DFT results

| formula | space group | system | theory | largest on-site spin moment [μ_B] |
|---|---|---|---|---|
| copper(II) chloride | - | 2D sheet, uniaxial strain ε_yy = +3%, y in-plane and ⊥ shortest lattice vector | DFT-HSE06 | 0.586 |
| MgCo6P4 | P-6m2 | - | DFT-PBE | 0.000 |